Simulation summary

formula	case	method	remark	stable charge state q at E_F = E_V (amorphous In2O3) [e]	stable charge state at the CBM of amorphous In2O3 [e]
Ti on In's site near the interface of amorphous HfO2 on amorphous In2O3	3.0 Å into the amorphous In2O3 from interface 1	TASK	one site in one model; shallow levels aren't counted	3	1